DFT results

* GdPt3Cd4 in Immm: r2SCAN (remark: the magnetic order is undecided) largest atomic moment 7.04 μB, magnetisation 0.52 T, size of the spin polarisation at Fermi level 8 %, lead of parallel spins over the best other order 1 meV per magnetic atom
* sodium uranium fluoride Na3UF7 in P41, tetragonal: r2SCAN+U (remark: the magnetic order is undecided) largest atomic moment 1.66 μB, magnetisation 0.14 T
* thorium cobalt arsenide ThCo2As2 in I4/mmm, tetragonal: r2SCAN largest atomic moment 1.15 μB, magnetisation 0.00 T, size of the spin polarisation at Fermi level 0.0 %, lead of parallel spins over the best other order -30 meV per magnetic atom
* Mn-Fe-Al compound Mn5Fe4Al3 in C2/m, monoclinic: r2SCAN largest atomic moment 3.53 μB, magnetisation 2.01 T, size of the spin polarisation at Fermi level 18 %